Formula  Space group  System  Method  Remark  Result
SiO2  P6222  -1.2% uniaxial strain along [1-100]  PBEsol  doubtful  hole eff. mass (directional harmonic avg.) 2.734 mₑ
NaMoO3  R-3c  +1% biaxial strain in the (0001) plane, other dimensions held  LDA  -  calculated band gap Eg 0.00 eV
ordered Mg0.5Hg0.5S  R3m  -0.8% uniaxial strain along [11-20]  PBE+D3  without LO-TO splitting  highest Γ-point phonon frequency 344 cm⁻¹
WNbSi4  Cmmm  -  PET-OMAD-S (machine-learned potential)  -  B0 187 GPa